Calculated properties

At the HSE06 level, Hf0.5Zr0.5O2:Sr (Pca2₁, 3.12% cation-site substitution, 1.56% of O sites vacant for charge balance) (stress-free, one quasi-random Zr16Hf15SrO63 cell, single domain, axis 1 the long one and 3 along the polarization as counted from fluorite) (remark: not checked against measurements) shows an elastic constant C44 of 90 GPa, an elastic constant C55 of 79 GPa and an elastic constant C66 of 115 GPa. At the PBEsol level, HfO2:Mg (Pca2₁, 3.12% cation-site substitution, 1.56% of O sites vacant for charge balance) ((001) film at +2% biaxial strain, one quasi-random Hf31MgO63 cell, single domain, axis 1 the long one and 3 along the polarization as counted from fluorite) (remark: not checked against measurements) shows an elastic constant C44 of 79 GPa, an elastic constant C55 of 64 GPa and an elastic constant C66 of 101 GPa. At the r2SCAN level, Hf0.5Zr0.5O2 (Pca2₁) ((101) film at +3% biaxial strain, one quasi-random Hf16Zr16O64 cell, single domain, axis 1 the long one and 3 along the polarization as counted from fluorite) (remark: not checked against measurements) shows an elastic constant C44 of 74 GPa, an elastic constant C55 of -20 GPa and an elastic constant C66 of 87 GPa. According to LDA, N-doped Pca2₁ Hf0.5Zr0.5O2 with N substituting on 9.38% of the anion sublattice and compensating O vacancies on 4.69% of O sites (stress-free, one quasi-random Hf16Zr16O55N6 cell, single domain, axis 1 the long one and 3 along the polarization as counted from fluorite) (remark: not checked against measurements; the polar phase is strongly distorted; a more distorted form of the stress-free polar phase is lower) has an elastic constant C44 of 67 GPa, an elastic constant C55 of 69 GPa and an elastic constant C66 of 101 GPa.